DFT results

## HfS12Sn4Zr, two-dimensional crystal
LAK results
remark: doubtful: it includes the strain energy of another functional's geometry
alloy formation energy referenced to the corresponding HfSn2S6 and ZrSn2S6 sheets: 0.064 meV/atom